Simulation summary

[a mean-field microkinetic model on rev-vdW-DF2 (worse than guessing on published processes)] NbSi2 film grown by thermal ALD from sequential NbCl5 and SiH3N(CH3)2 exposures, in that order, on Si-terminated NbSi2(10-12), doses: 10 Pa for 2 s then 100 Pa for 10 s, with 5 s purges (remark: this model missed its lab check; some by-products' volatility is assumed; saturation is unsure, as dense layers rebuild the surface; no growth of NbSi2, with solid Si3N4 favoured; that may be false, as this functional puts deposition too far uphill): net Nb deposition per ALD cycle at 200 °C = 0.00 atoms/nm², net Si deposition per ALD cycle at 200 °C = 0.00 atoms/nm²